First-principles data

monoclinic Ba2BiTaO6, +2% [001] uniaxial strain
functional: BEEF-vdW
energy difference ΔE with respect to the unstrained lattice: 3.013 meV atom⁻¹
uniaxial stress (tension positive): 3.105 GPa

rhombohedral Mg2Pb3S3Se2 (R-3m), under biaxial strain of -2% in the (10-10) plane
functional: PBEsol
energy difference ΔE with respect to the unstrained lattice: 6.146 meV atom⁻¹
mean biaxial stress (tension positive): -2.129 GPa

AgAl3 (Pmmm)
functional: HSE06
remark: doubtful
⟨vF⟩: 11.96 10⁵ m/s

cubic Ni2AgSb (Fm-3m), at the lattice parameters of Ni2CuSb
functional: SCAN
computed electronic band gap: 0.00 eV

ScInGa2N4 (P2/m), +2% uniaxial strain along [001]
functional: PBEsol
energy difference ΔE with respect to the unstrained lattice: 3.454 meV atom⁻¹
uniaxial stress (tension positive): 5.449 GPa

cubic AuZnGe (F-43m)
functional: HSE06
computed electronic band gap: 0.00 eV

trigonal TiGe3C4 (P3m1)
functional: LDA
computed electronic band gap: 0.76 eV

monoclinic Zr2Fe2Ga (C2/m)
functional: r2SCAN
lattice parameter a: 8.670 Å
b-axis lattice constant: 5.141 Å
c-axis length: 4.045 Å
ρ_calc: 7.577 g/cc
mean nearest-neighbour distance: 2.420 Å
avg. distance from Ga to its 4 NNs: 2.531 Å